- yttrium scandium oxide YScO₃ in Pnma, #62: HSE06 ΔH_f -3.72 eV atom⁻¹
- DyAgSb2 in P4/nmm: HISS calculated E_g 0.00 eV
- GdLuNi4Al10 in C2/m: PBEsol atomic volume 15.9 Å3/atom
- Pt2NiZn in I4/mmm, (100) surface, 5.8 Å film: WC DOS within ~0.2 eV of E_F 1.041 states/eV per atom, spin polarization P close to the Fermi level -35.54 %, largest single-site spin moment (m_max) 0.614 μ_B